Simulation summary

3C-SiC (No. 216), tungsten on the silicon site, 3C polytype, charge +1, spin 1/2, about D2d symmetry, nucleus: C with 3 Si at 1.89 to 1.91 Å and 1 W at 1.99 Å, 1.99 Å from the atom with the most spin, mean of 4 alike | HSE06 | ¹³C isotropic hyperfine parameter a_iso -14.9 MHz | ¹³C anisotropic hyperfine parameter b (A∥ = a + 2b) 1.56 MHz | local spin population from Voronoi analysis 0.023 electrons | integrated s spin density inside the atomic PAW sphere -0.002 electrons | integrated p spin density inside the atomic PAW sphere -0.008 electrons
C (No. 227), beryllium-magnesium pair (Be_C–Mg_C), charge +1, spin 1/2, about Cs symmetry, nucleus: C with 3 C at 1.48 to 1.52 Å and 1 Mg at 2.02 Å, with the most spin, mean of 2 alike | HSE06 | ¹³C isotropic hyperfine parameter a_iso 80.5 MHz | ¹³C anisotropic hyperfine parameter b (A∥ = a + 2b) 48.6 MHz | local spin population from Voronoi analysis 0.419 electrons | integrated s spin density inside the atomic PAW sphere 0.020 electrons | integrated p spin density inside the atomic PAW sphere 0.263 electrons